Simulation summary

According to DFT (r2SCAN), O7P2Zr(001) surface (space group Pnnm) (5.4 Å film) has an ionization potential of 8.91 eV.
According to HSE12s, Al2As4Ba2Sr(010) surface (space group C2/m) (6.2 Å film) has an ionization potential of 3.29 eV.
According to EV93, O3Sr(010) surface (space group Aea2) (12.9 Å film) has an ionization potential of 3.83 eV.
According to DFT (PBEsol), the (100) surface of Cs4TeHI (space group I4mm) (14.1 Å film) has an ionization potential of 2.76 eV.
At the rVV10 level, a 2D form of Pt3S4Se4Sn (space group Cm) (1 layer) (remark: doubtful) shows an ionization potential of 5.91 eV.
According to DFT (r2SCAN), Ca2MgN4W(010) surface (space group Pmn2_1) (12.8 Å film) has an ionization potential of 3.11 eV.
According to WC, BeCl3Tl(110) surface (space group C2/m) (13.5 Å film) has an ionization potential of 6.89 eV.
According to DFT (r2SCAN), Br3Np(0001) surface (space group P6_3/m) (4.4 Å film) has an ionization potential of 5.41 eV.
According to DFT (r2SCAN), the (010) surface of MgZnS2 (space group Pmc21) (6.8 Å film) has an ionization potential of 6.40 eV.
At the DFT (LDA) level, CdMg2Se3(010) surface (space group Cc) (19.0 Å film) shows an ionization potential of 6.33 eV.
At the HISS level, a 2D form of GaIn3SSe3 (space group Pmc2_1) (2 layers) (remark: doubtful) shows an ionization potential of 6.59 eV.
According to hybrid DFT (HSE06), ordered CdS0.4Se0.6(100) surface (space group I-4m2) (6.3 Å film) has an ionization potential of 6.19 eV.
At the MGGAC level, a sheet of HfZr2TiS8 (space group Pm) (2 layers) shows an ionization potential of 6.99 eV.
According to DFT (r2SCAN), AsBi3Se3(010) surface (space group P2_1/m) (6.3 Å film) has an ionization potential of 4.85 eV.
According to HSE12s, a 2D form of AgI3Pb (space group Cmc2_1) (2 layers) has an ionization potential of 6.87 eV.
At the DFT (PBEsol) level, ordered Sn0.25Ge0.75(110) surface (space group I-42d) (10.4 Å film, hydrogen-capped) shows an ionization potential of 4.36 eV.
At the DFT (r2SCAN) level, GeNaP(11-20) surface (space group P6_3mc) (9.0 Å film) shows an ionization potential of 3.74 eV.
According to rev-vdW-DF2, the (100) surface of CaAg2GeS4 (space group I222) (13.5 Å film) has an ionization potential of 5.82 eV.
According to rev-vdW-DF2, the (001) surface of Ba4GeBr4 (space group C2/m) (10.0 Å film) has an ionization potential of 3.32 eV.
According to HSE06+D3, a 2D form of HTe2V (space group R3m) (2 layers) has an ionization potential of 5.19 eV.
According to DFT (r2SCAN), FrI2K(10-10) surface (space group R-3m) (12.0 Å film) has an ionization potential of 4.62 eV.
At the DFT (PBEsol) level, the (100) surface of Cd4ZnS4Te (space group I-4m2) (8.3 Å film) shows an ionization potential of 5.16 eV.
At the rev-vdW-DF2 level, a 2D form of BiS2Sb3Te4 (space group Pm) (1 layer) (remark: doubtful) shows an ionization potential of 5.26 eV.
According to vdW-DF3-opt2, the (11-20) surface of Ge2SeTe (space group R3m) (6.1 Å film) has an ionization potential of 5.22 eV.